Simulation summary

gas-phase reaction Mo(OiPr)6 → MoH(OiPr)5 + Me2CO by ωB97M-V//PBE0-D3(BJ) (remark: not checked against measurements) → reaction enthalpy at 298 K 129.4 kJ/mol, Gibbs free energy of reaction at 298 K and 1 bar 70 kJ/mol, Gibbs free energy of reaction at 500 K and 1 bar 29 kJ/mol, Gibbs free energy of reaction at 700 K and 1 bar -12 kJ/mol
diamond-cubic germanium, Ru_i, using elemental reference phases for the atomic chemical potentials by r2SCAN with HSE06 band edges (remark: an unsure finite-size correction; a lower state may be missing; not checked against measurements) → formation energy (EF = Eg/2) 3.30 eV, thermodynamically stable charge state at EF = E_VBM + Eg/2 -1 e
the gas-phase dissociation MoCpCl(CO)2⁻ → MoCp(CO)2⁻ + Cl by ωB97M-V//ωB97X-D3(BJ) (remark: not checked against measurements) → ΔE of dissociation at 0 K 4.62 eV
conversion of MoONCl* and H* to MoON* and HCl* on the mixed Mo–N termination of β-Mo2N(001) by rev-vdW-DF2 (remark: this method puts whole depositions too far uphill) → ΔEr (each adsorbed species calculated separately) 2.32 eV